Simulation summary

A Zn atom (bonded to 4 O; 2.47 Å from the defect) at interstitial H (charge -1; as a hydroxyl; nearest metals Ga at 2.3 Å, Zn at 2.5 Å, Ga at 2.7 Å, Ga at 2.8 Å and Zn at 3.0 Å) in low-density a-InGaZnO4 (ρ = 4.75 g/cm³) was studied in HSE06 on r²SCAN geometries (remark: such values missed their lab check; a learned potential made the glass; it may ionize in a larger cell; metals trap two of the electrons, and in HSE06 such forms are almost never as stable as charge +1; includes a lasting rearrangement of the glass), where its ⁶⁷Zn quadrupole coupling constant (C_Q) equals 18.4 MHz.
Within rev-vdW-DF2, the SiCl2CH2CHCH2* → SiClCH2CHCH2* + Cl* step on the Ni-terminated δ-Ni2Si(100) slab (axes b < a < c) is found to have a length of the breaking Si-Cl bond in the transition state of 2.98 Å, a rigid-slab imaginary frequency at the first-order saddle point, given as a positive number of 74 cm-1, a net Bader charge on the adsorbate in the activated complex of -0.19 e and a ZPVE correction to the forward barrier height of -0.02 eV.
a freestanding anatase (I41/amd) TiO2 (001) slab with 3 cation layers (zero adsorbate coverage) was studied in r²SCAN+rVV10 (remark: not checked against measurements), where its surface energy σ (mean of both faces) equals 1.35 J/m2 and its abs. face-to-face vacuum-level offset equals 0.00 eV.
Within PBE0-D3(BJ)//ωB97X-D3(BJ), the gas-phase dissociative electron attachment e⁻ + MoCp2Br2 → MoCpBr2 + Cp⁻ (remark: not checked against measurements) is found to have a thermodynamic threshold energy at 0 K of 0.82 eV.
Within LC-ωPBE-D3(BJ)/SMD//B3LYP-D4 with no outer waters, the aqueous equilibrium [HfF3(OH)(H2O)2] + HF ⇌ [HfF4(H2O)2] + H2O (remark: not checked against measurements, and ωB97M-V/SMD's mean absolute error on binding constants is 8.1 log units) is found to have a logarithmic equilibrium constant log K at 25 °C of 10.8.
Cl2Cu4La5O4P4 (space group I4/mmm) was studied in r²SCAN, where its unit cell dimension a equals 4.065 Å and its c equals 40.849 Å.
Within rev-vdW-DF2, SiClF3* → SiClF2* + F* on C49 TiSi2(021) (Si-terminated, a < c < b setting) (remark: not checked against measurements) is found to have an energy change of the surface reaction, each species adsorbed on its own of -0.49 eV.
MoS2 (3 ML, layer sequence AbA BcB CbC) (registry given bottom first, anions in caps) was studied in r²SCAN+rVV10 (remark: not checked against measurements), where its interlayer adhesion energy per interface equals 22.02 meV Å⁻², its dipole potential step (upper vacuum relative to lower vacuum) equals -55.5 mV and its 2D polarization Pz (+z upward, normal to the layers) equals -0.491 pC/m.